First-principles data

Compound  Space group  Case  Functional  Remark  Result
monoclinic Mg₂Cd₂HgSeTe₄  Cm  -  HSE06  -  volume per atom 33.3 Å^3/atom
MgIr2Sn2  P2/c  -  HSE06  -  DOS within ~0.4 eV of EF 0.323 states/eV per atom
triclinic Zn₁₀S₂TeSe₇  P1  dopants on nearby sites  MACE-MPA-0 (machine-learned potential)  doubtful: the cell, or its vacuum, may be too small for this result  binding energy Eb of the defect pair (negative for attraction) -0.018 eV
HfTi4MoN6  C2/m  -  PBEsol  -  DOS within ~0.4 eV of EF 0.396 states/eV per atom; modulus of rigidity (Hill average) 181.2 GPa; Young's modulus (Voigt–Reuss–Hill average) 451.5 GPa; Hill-averaged Poisson ratio 0.246; vL (polycrystal) 8.312 km/s; transverse acoustic velocity vT in polycrystalline form 4.824 km/s
HfSeHBr  -  neutral hafnium-site vacancy in a sheet, 36-atom supercell  HSE06  doubtful  ionisation energy 6.66 eV
trigonal KRhTe₂  P3̄m1  -  r²SCAN+D3(BJ)  -  average electron effective mass 0.29 mₑ
rhombohedral CrTiSiN  R3m  (112̄0) face, 8.7 Å thick film  HSE06  -  net spin moment 0.74 μ_B/atom
tetragonal Mg₅Pd  P4/mmm  neutral magnesium-on-palladium antisite, 24-atom supercell  HSEsol  -  DOS within ~0.4 eV of EF 0.335 states/eV per atom
LaIr3Ni2  P6/mmm  -  BEEF-vdW  -  DOS within ~0.4 eV of EF 0.926 states/eV per atom
Sc6GeTe5  C2/m  (010) surface, 6.1 Å film  HSEsol  -  DOS within ~0.2 eV of EF 0.400 states/eV per atom
BaPbHf2O6  Amm2  -  HSE06  -  computed width of the largest electronic gap close to EF 5.081 eV; computed HOMO-LUMO gap 5.081 eV
tetragonal In₂Ga₂AlSb₅  I4̄m2  (100) face, 6.7 Å thick film  PET-OMat-S+D3(BJ) (machine-learned potential)  -  E_surf 0.63 J m⁻²
orthorhombic InGa₂Al₃As₆  Pmm2  neutral arsenic-site vacancy (next to 2 Ga and 2 In), 24-atom supercell, referenced to the pure elements  WC  doubtful: it includes the strain energy of another functional's geometry  formation enthalpy 2.40 eV
monoclinic RhNbO₄  P2/c  (001) face, 5.1 Å thick film  PBEsol  doubtful: this method may have relaxed the cell to another structure than the given one  ionisation energy 5.85 eV
trigonal Hf₂Zr₃N₄  P3̄m1  (101̄1) face, 8.2 Å thick film  r²SCAN  -  E_surf 2.20 J m⁻²
trigonal Pt₂Ni₃Sn₄  P3m1  neutral nickel-site vacancy (next to 2 Pt and 6 Sn), 36-atom supercell  PBEsol+DMFT  -  highest long-lived on-site d-electron moment in the paramagnetic (PM) phase 0.072 μ_B; largest instantaneous d-shell moment m_inst 0.989 μ_B
rhombohedral strontium disilicide (SrSi₂)  R3̄m  potassium dopant on a strontium site, 1 out of 8  PBEsol  -  substitution energy E_sub 1.52 eV
orthorhombic Sr₂Fe₃O₃Se₂  Pbam  antimony dopant on a selenium site, 1 out of 8  r²SCAN  -  substitution energy E_sub 2.17 eV
orthorhombic ScCo₂Mg  Cmcm  -  MACE-MPA-0 (machine-learned potential)  -  modulus of rigidity (Hill average) 48.04 GPa; Young's modulus (Voigt–Reuss–Hill average) 125.0 GPa; maximum zone-centre vibrational frequency of the computational cell 300.9 cm-1; Hill-averaged Poisson ratio 0.301; vL (polycrystal) 5.637 km/s; transverse acoustic velocity vT in polycrystalline form 3.007 km/s
TiAl3-type TaPd₃  -  magnesium dopant on a palladium site (site 1 of 2), 1 out of 27  r²SCAN  -  DOS within ~0.4 eV of EF 0.393 states/eV per atom
YScN2  Pmm2  neutral Sc-on-Y antisite (site 3 of 4), 32-atom cell  r²SCAN+D3(BJ)-ATM  -  computed width of the largest electronic gap close to EF 0.448 eV; computed HOMO-LUMO gap 0.448 eV
rhombohedral WCo  R3̄m  (101̄0) face, 3.9 Å thick film  r²SCAN  -  DOS within ~0.2 eV of EF 0.866 states/eV per atom; spin polarization P close to the Fermi level -8.11 %; maximum local spin moment 1.899 μ_B
tetragonal ScVFe₂  P4/mmm  -  r²SCAN  -  DOS within ~0.2 eV of EF 0.466 states/eV per atom
rhombohedral Mg₅Bi  R32  -  HSE06  -  DOS within ~0.2 eV of EF 0.425 states/eV per atom